## Ni2 Si1 (space group Pnma), P interstitial, P on the Si site with the host atom pushed off it, p(P2) = 1 bar, assuming no compound formation
PBEsol on rescaled r²SCAN geometries results
remark: not checked against measurements; the lowest interstitial has a host atom off its site, which may take a high barrier to reach; in the undisturbed crystal it would dissolve less, bind to vacancies more strongly and perhaps move faster
log₁₀ ceq (dissolved P atoms per host atom, T = 100 °C): -32.5
log₁₀ ceq (dissolved P atoms per host atom, T = 400 °C): -20.4
log₁₀ ceq (dissolved P atoms per host atom, T = 800 °C): -14.7

## rearranged form of amorphous HfO2 with F, then modified (added HF: 0.8 per nm²), recoil ejection of H from the surface, kick along the outward normal to the H atom, which has 1 H-O bond to the surface and lies 2.64 Å below the highest atom, 1.19 nm² cell at 0 K, one trajectory after a recoil of 7.959 eV
r²SCAN molecular dynamics results
remark: a learned potential made the glass
local magnetic moment in the atomic spheres of the H at 1.39 fs: 0.00 Bohr magnetons
local magnetic moment in the atomic spheres of the H at 2.85 fs: 0.00 Bohr magnetons
local magnetic moment in the atomic spheres of the H at 4.53 fs: 0.00 Bohr magnetons
local magnetic moment in the atomic spheres of the H at 6.55 fs: 0.22 Bohr magnetons
local magnetic moment in the atomic spheres of the H at 9.23 fs: 0.24 Bohr magnetons
local magnetic moment in the atomic spheres of the H at 12.5 fs: 0.20 Bohr magnetons

## α-cristobalite SiO2(101) with 4.9 single silanols per nm², band of the rock of CH3 bonded to Si (the 3rd highest in wavenumber of 3 such; one mode per cell) at the reacting site before the step O-SiMe3* + InMe3 → O-InMe2* + SiMe4 (earlier: SiMe3(NMe2) binds at O-H and loses NMe2 as HNMe2), 1.6 nm² cell
PBEsol results
remark: such values missed their lab check in r2SCAN+rVV10; less sure, as it couples to atoms that were held
harm. freq.: 640 1/cm

## amorphous Al2O3/amorphous SiO2 heterostructure, O atom (bonded to 3 Al at 1.78 to 1.94 Å; 3.5 Å from the defect's centre; 3.7 Å into the amorphous Al2O3 from the other interface) at an O vacancy (charge 0; 4.4 Å into the amorphous Al2O3 from the interface) in a stack
r²SCAN ΔSCF on HSE06 geometries results
remark: atoms' shifts narrowly missed their lab check; one small model of the interface; includes a wider rearrangement of the stack; atoms move off their sites
O 1s CLS vs. the same atom with the defect absent: 0.15 eV

## amorphous Ga-Zn-O with Ga:Zn = 1:1, Ga atom (neighbours O at 1.88, 1.88, 1.89 and 1.95 Å; nearest metal Zn at 3.02 Å; 2.27 Å from the defect) at an O vacancy (charge +2; the missing O was bonded to 1 Ga and 2 Zn; nearest metals Ga at 2.3 Å, Zn at 2.4 Å, Zn at 2.9 Å, Ga at 2.9 Å and Ga at 3.1 Å)
LAK on r²SCAN geometries results
remark: such values missed their lab check; a learned potential made the glass
gallium-71 quadrupolar coupling C_Q: 57.5 MHz
asymmetry parameter η of the electric field gradient tensor: 0.11

## dissociation of adsorbed RhCl(CO)2 into adsorbed Rh(CO)2 and Cl on Zn-precovered Rh(111) (15.9 Zn atoms per nm²), lateral cell area: 1.01 nm²
r²SCAN+rVV10//rev-vdW-DF2 results
remark: the same calculation in rev-vdW-DF2 missed its lab check on clean surfaces' barriers; it may split as it lands; the slab's lower magnetic state isn't used
forward activation barrier from the adsorbed reactant: 0.02 eV

## bare (111)-oriented iridium surface, ordered monolayer of the carboxylic acid C12H22O2 (R-COOH → RCOO* + ½ H2, R = undec-10-enyl), coverage 3.93 molecules nm⁻², 1 per surface cell
rev-vdW-DF2 results
remark: not checked against measurements
work function of the bare surface: 5.78 eV

## dissociation of adsorbed MoO2Br2 into adsorbed MoOBr2 and O on Si-precovered Mo(321) (5.4 Si atoms per nm²), lateral cell area: 1.11 nm²
r²SCAN+rVV10//rev-vdW-DF2 results
remark: the same calculation in rev-vdW-DF2 missed its lab check on clean surfaces' barriers
ETS − E(gas-phase reactant): -4.11 eV
transition-state destabilization relative to the clean surface, both energies referenced to the gas (positive = less stable): 2.86 eV

## CH3N(CH2)CH2* dissociating to CH2N(CH2)CH2* + H* on Al/Cu-terminated η2-CuAl(001) (b < c < a)
harmonic transition-state theory on RPBE//rev-vdW-DF2 results
log10(kf/s⁻¹) at 200 °C: 0.8
log10(kf/s⁻¹) at 300 °C: 3.0
log10(kf/s⁻¹) at 400 °C: 4.6
lg(k_rev/s⁻¹) at 300 °C, site-normalised, unit coverages: 7.6

## bare monoclinic ZrO2(-111), O atom (bonded to C and Si, and to Zr of the surface) of intact adsorbed SiMe3(OMe), coverage 0.75 per nm²
r²SCAN ΔSCF on r²SCAN+rVV10 geometries results
remark: its lab check passed, but had no case like this; at best metastable, as a reacted form is lower
O 1s binding energy (referenced to the vacuum level of the adsorbate-free surface, calibrated to one measured line): 538.11 eV
O 1s binding energy shift relative to the substrate peak: 2.96 eV
initial-state contribution to the O 1s core-level shift relative to the substrate peak: 1.55 eV
O 1s final-state shift vs. the substrate line: 1.41 eV

## SiHCl3* dissociation to SiHCl2* + Cl* over Cl-precovered (8.1 nm⁻²), Si-terminated tetragonal MoSi2(112), lateral cell area: 1.24 nm²
RPBE//rev-vdW-DF2 results
remark: the layer has a lower arrangement that the search missed; the surface itself rearranges; the layer rearranges into a higher form than its reference, and a lower one may exist; may include a further rebuilding of the surface; it binds differently on the clean surface
transition-state destabilization relative to the clean surface, both energies referenced to the gas (positive = less stable): 2.97 eV

## the aqueous cleavage of the Si-O bond of Si(OSiH3)(OH)F-OSiH3 (a cluster model of SiO2) by F⁻ with NH4⁺, 3 further explicit waters, etchant at 1 mol/L, its parts already together, associative path
LC-ωPBE-D3(BJ)/SMD//B3LYP-D4 results
remark: this method missed its lab check
activation free energy at 25 °C (largest rise from the reactants or any earlier minimum): 74.2 kJ/mol
log10(k_Eyring/s⁻¹) per bond at 25 °C with 1 mol/L pre-associated etchant: -0.2

## reaction AlH3(N(CH3)3)* → AlH2(N(CH3)3)* + H* on Al-terminated RuAl(100) precovered with 2.5 Me-amd per nm², 1.61 nm² cell, Me-amd: N,N'-dimethylacetamidinate
rev-vdW-DF2 results
remark: this method missed its lab check on clean surfaces' barriers; any barrier to entering the layer is left out
ETS − E(gas-phase reactant): -0.80 eV

## Ta_Al at the Σ3 (111)[1-10] STGB in CsCl-type NiAl, areal solute density 1/0.57 nm⁻²
r2SCAN results
remark: not checked against measurements
minimum segregation energy over all sites, relative to a substitutional site in bulk NiAl (negative if bound): -0.72 eV

## originally adsorbate-free β-Si3N4(10-10) with 4.5 × 10¹⁴ N atoms/cm² each replaced by 3 Br, A = 1.32 nm² per surface cell
r²SCAN+rVV10 results
remark: a rebuilt layer, which a real surface needn't reach
mean net atomic charge (Bader) before modification, surface Si that gains 1 added Br neighbors: 3.12 e
mean atoms-in-molecules (AIM) Bader charge after the modification for surface Si having 1 added Br in its coordination shell: 3.12 e
⟨d(Si–N)⟩ of the intact back bonds before modification for surface Si bonded to 1 of the added Br atoms: 1.651 Å
mean bond distance from surface Si carrying 1 added Br to its back-bonded N neighbors, intact bonds, after modification: 1.740 Å

## otherwise clean GaN(10-10) surface, reaction H* + H* → H2(g) (recombinative desorption) at two top atoms that face each other across a trough (Ga-H and N-H), lateral cell area of 1.32 nm²
r²SCAN+rVV10 results
remark: not checked against measurements
energy change of reaction, final state = separated products: 1.44 eV
ΔEr to the adsorbed product state, prior to desorption: 1.28 eV
energy of desorption of the gaseous product: 0.17 eV